DFT results

Calculations on orthorhombic CSe2 (Pbcn) (at 3 GPa) with HSE06+D3 yield a cell volume per atom of 24.3 Å^3/atom.

Calculations on orthorhombic Ba3ZrTi2O9 (Amm2) with r2SCAN-L (remark: doubtful: the result may have an error that comes from the set-up or the analysis) yield an electron band mass of 0.73 m_e.

Calculations on Zr2TaS5Te (Cm) (+1% biaxial strain in the (001) plane) with r2SCAN yield a mean density of states in a window of roughly ±0.2 eV centred on EF of 0.385 states/eV per atom.

With r2SCAN+D3(BJ), we obtain for monoclinic C6H9GaF3NO (P2_1/c) (remark: doubtful: two programs disagree under rVV10) a b of 7.549 Å and a lattice constant c of 13.79 Å.